AM05 run on ordered PbZr0.5Ti0.5O3 (space group P4mm), +0.8% biaxial strain in the (001) plane finished: strain energy per atom = 0.824 meV/atom, ⟨σ_∥⟩ (tension positive) = 1.298 GPa
r2SCAN run on AlMn3 (space group I4/mmm), +2% biaxial strain in the (001) plane, other dimensions held (remark: doubtful) finished: strain energy per atom = 6.982 meV/atom, ⟨σ_∥⟩ (tension positive) = 4.093 GPa